Computed values

1. low-density a-InGaZnO₄ (ρ = 5.53 g/cm³), O atom (bonded to 2 In and 1 Zn; to 3 In and 1 Zn without the defect; 2.66 Å from the defect) at an O vacancy holding one H (charge +1; as H on metal; the missing O was bonded to 4 In; nearest metals In at 2.2 Å, In at 2.3 Å, In at 2.5 Å, In at 2.5 Å and Ga at 3.5 Å): LAK on r²SCAN geometries (remark: such values missed their lab check; a learned potential made the glass) C_Q (e²qQ/h) of ¹⁷O 4.37 MHz
2. amorphous indium-gallium oxide (1:2 In:Ga), O atom (bonded to 1 In and 2 Ga; to 1 In and 3 Ga without the defect; 3.02 Å from the defect) at interstitial H (charge +1; as a hydroxyl; nearest metals Ga at 2.4 Å, Ga at 2.4 Å, Ga at 2.7 Å, Ga at 2.8 Å and Ga at 3.0 Å): HSE06 on r²SCAN geometries (remark: such values missed their lab check; a learned potential made the glass; includes a lasting rearrangement of the glass) C_Q (e²qQ/h) of ¹⁷O -2.89 MHz
3. amorphous Ga₂O₃, O atom (bonded to 3 Ga; 2.53 Å from the defect) at an O vacancy (charge +2; the missing O was bonded to 3 Ga; nearest metals Ga at 2.4 Å, Ga at 2.5 Å, Ga at 2.6 Å, Ga at 3.5 Å and Ga at 3.5 Å): r2SCAN meta-GGA (remark: such values missed their lab check; a learned potential made the glass; includes a lasting rearrangement of the glass) C_Q (e²qQ/h) of ¹⁷O 6.19 MHz, EFG asymmetry parameter η 0.58
4. amorphous In-Ga-Zn oxide (In:Ga:Zn = 3:1:2), O atom (bonded to 2 In and 1 Zn; 3.07 Å from the defect) at an O vacancy (charge 0; the missing O was bonded to 1 In and 3 Zn; nearest metals In at 1.7 Å, Zn at 2.0 Å, Zn at 2.3 Å, Zn at 2.5 Å and Zn at 3.4 Å): r2SCAN meta-GGA (remark: such values missed their lab check; a learned potential made the glass; it may ionize in a larger cell) C_Q (e²qQ/h) of ¹⁷O 5.20 MHz, EFG asymmetry parameter η 0.49
5. amorphous indium-zinc oxide (1:1 In:Zn), O atom (bonded to 3 In and 1 Zn at 1.90 to 2.38 Å), quenched structure 1, no defects: r²SCAN with semicore states (remark: such values missed their lab check; a learned potential made the glass) C_Q (e²qQ/h) of ¹⁷O 2.36 MHz
6. amorphous In-Ga-Zn oxide (In:Ga:Zn = 1:3:2), O atom (bonded to 2 Ga and 1 Zn; 3.44 Å from the defect) at interstitial H (charge -1; as H on metal; nearest metals Ga at 1.5 Å, Zn at 2.6 Å, Ga at 3.0 Å, Ga at 3.0 Å and Ga at 3.1 Å): r2SCAN meta-GGA (remark: such values missed their lab check; a learned potential made the glass; usually not the lowest form at this charge) C_Q (e²qQ/h) of ¹⁷O 4.92 MHz, EFG asymmetry parameter η 0.48
7. non-crystalline In–Ga–Zn oxide with [In]:[Ga]:[Zn] = 3:2:1, O atom (bonded to 1 In and 2 Ga; 3.28 Å from the defect) at interstitial H (charge +1; as a hydroxyl; nearest metals Zn at 2.4 Å, Ga at 2.5 Å, In at 2.6 Å, In at 2.9 Å and Ga at 3.0 Å): HSE06 on r²SCAN geometries (remark: such values missed their lab check; a learned potential made the glass) C_Q (e²qQ/h) of ¹⁷O 5.54 MHz
8. non-crystalline In–Ga–Zn oxide with [In]:[Ga]:[Zn] = 2:1:1, O atom (bonded to 2 In and 1 Ga; to 3 In and 1 Ga without the defect; 3.34 Å from the defect) at an O vacancy (charge 0; the missing O was bonded to 4 In; nearest metals In at 1.9 Å, In at 2.2 Å, In at 2.6 Å, In at 2.7 Å and Zn at 3.2 Å): r2SCAN meta-GGA (remark: such values missed their lab check; a learned potential made the glass) C_Q (e²qQ/h) of ¹⁷O 5.70 MHz, EFG asymmetry parameter η 0.54
9. non-crystalline In–Ga–Zn oxide with [In]:[Ga]:[Zn] = 1:1:2, O atom (bonded to 2 In and 2 Zn; 3.05 Å from the defect) at an O vacancy holding two H (charge +2; as one H on metal and a hydroxyl; the missing O was bonded to 2 In and 2 Zn; nearest metals Zn at 1.8 Å, In at 2.1 Å, In at 2.4 Å, Zn at 3.0 Å and Ga at 3.4 Å): HSE06 on r²SCAN geometries (remark: such values missed their lab check; a learned potential made the glass) C_Q (e²qQ/h) of ¹⁷O -2.50 MHz
10. non-crystalline In–Ga–Zn oxide with [In]:[Ga]:[Zn] = 4:1:1, O atom (bonded to 3 In at 2.07 to 2.16 Å), quenched structure 1, no defects: r²SCAN with semicore states (remark: such values missed their lab check; a learned potential made the glass) C_Q (e²qQ/h) of ¹⁷O 2.42 MHz
11. non-crystalline In–Ga–Zn oxide with [In]:[Ga]:[Zn] = 1:3:6, O atom (bonded to 1 Ga and 2 Zn; 3.09 Å from the defect) at interstitial H (charge +1; as a hydroxyl; nearest metals Zn at 2.4 Å, Ga at 2.5 Å, Zn at 2.6 Å, Zn at 2.8 Å and Zn at 2.9 Å): LAK on r²SCAN geometries (remark: such values missed their lab check; a learned potential made the glass) C_Q (e²qQ/h) of ¹⁷O 3.61 MHz
12. non-crystalline In–Ga–Zn oxide with [In]:[Ga]:[Zn] = 2:1:2, O atom (bonded to 1 In, 1 Ga and 1 Zn; 2.99 Å from the defect) at interstitial H (charge +1; as a hydroxyl; nearest metals Ga at 2.3 Å, Zn at 2.4 Å, Ga at 2.5 Å, Ga at 2.9 Å and In at 3.3 Å): HSE06 on r²SCAN geometries (remark: such values missed their lab check; a learned potential made the glass; includes a lasting rearrangement of the glass; the sign means little, as η is near 1) C_Q (e²qQ/h) of ¹⁷O -3.27 MHz